We ran r2SCAN+U on tetragonal SrLa2Mn2O7 (I4/mmm, #139) (remark: metallic, and in good metals electrons carry most of the heat) and found that its Pugh's ductility index (B/G) is 2.10, its longitudinal sound velocity v_L is 6.43 km s⁻¹, its speed of sound (transverse waves) is 3.47 km s⁻¹, its average sound velocity is 3.87 km s⁻¹, its θ_D is 490 K and its κ_min is 1.3 W/(m K). We ran DFT-r2SCAN on monoclinic NaTi2O2(AsO4) (C2/c, #15) and found that its electron effective mass in a direction tilted 7 degrees from the perpendicular to the ab plane is 2.7 mₑ, its effective mass of electrons at an angle of 7° to the crystallographic a axis is 5.3 mₑ and its electron effective mass along b is 16 mₑ. We ran r2SCAN+rVV10 on RbScCl4 (Pbcn) and found that its magnitude of the Sc quadrupole coupling constant is 7.88 MHz and its highest nuclear quadrupole resonance frequency of scandium is 1.68 MHz. We ran DFT-r2SCAN on orthorhombic Sc6Si2Bi (Immm, #71) and found that its density of states at the Fermi energy including spin-orbit interaction is 0.67 per eV per atom. When monoclinic Cs2Cr4O13 (P2_1/c, #14) is calculated with DFT-r2SCAN, the hull distance is 18 meV per atom, the cohesive energy E_c is 4.64 eV/atom and the density ρ is 3.30 g cm⁻³. We ran DFT-r2SCAN on Zr3Cu4Ga2 (C2/m) and found that its Ga 4p electron count per atom (filled states) is 2.8 and its Ga 4p-band center vs. E_F (occupied states) is -2.55 eV. When La2ZnIrO6 (P21/c) is calculated with DFT-r2SCAN, the C11 is 238 GPa, the C12 is 158 GPa, the C13 is 135 GPa, the C22 is 192 GPa, the C23 is 129 GPa and the C33 is 260 GPa. When monoclinic RbNI (P2_1/c, #14) is calculated with r2SCAN+rVV10, the Rb 4p electron count per atom (filled states) is 6.0, the occupied Rb 4p band centre relative to the VBM is -9.50 eV, the N 2p electron count per atom (filled states) is 3.0, the occupied N 2p band centre relative to the VBM is -6.35 eV, the I 5p electron count per atom (filled states) is 5.8 and the occupied I 5p band centre relative to the VBM is -0.36 eV. When rhombohedral Li8HgAl2 (R-3m, #166) is calculated with DFT-r2SCAN, the PDOS(E_F) of mercury 5d orbitals per eV per atom of Hg is 0.008 and the PDOS(E_F) of aluminum 3p orbitals per eV per atom of Al is 0.81. When orthorhombic WRhPd (Cmcm, #63) is calculated with DFT-r2SCAN, the compression modulus is 282 GPa. When hexagonal BiF3 (bismuth trifluoride) (P6_3/mmc, #194) is calculated with DFT-r2SCAN, the density ρ is 8.57 g cm⁻³. Experimentally, BiF3 (cubic, Fm-3m) has a density of 8.3 g/cm³ (298 K). We ran DFT-r2SCAN on monoclinic LaAgAl4 (C2/m, #12) and found that its real permittivity ε′ at 633 nm is -8.6 and its ε_2 at 633 nm is 30. When orthorhombic Ba4Ti2IrO10 (Cmce, #64) is calculated with DFT-r2SCAN, the theoretical E_gap is 0.35 eV. When orthorhombic Na2AgAs (Cmcm, #63) is calculated with DFT-r2SCAN, the E_form is -0.47 eV/atom. When monoclinic Mg4Sn2Bi (P2_1/m, #11) is calculated with DFT-r2SCAN, the PDOS(E_F) of tin 5s orbitals per eV per atom of Sn is 0.046, the PDOS(E_F) of tin 5p orbitals per eV per atom of Sn is 0.68, the PDOS(E_F) of bismuth 6s orbitals per eV per atom of Bi is 0.024 and the PDOS(E_F) of bismuth 6p orbitals per eV per atom of Bi is 0.52. When cubic Ca7Y (Fm-3m, #225) is calculated with DFT-r2SCAN, the g(E_F) is 0.68 per eV per atom.